Computed values

r2SCAN (CP2K, on a learned potential's structure, f shell: True, mesh ang: 40, transmission mesh ang: 180) gives the Ru (10-11) GB + C interstitial (site #1) a specific resistance of 0.623 fΩ m².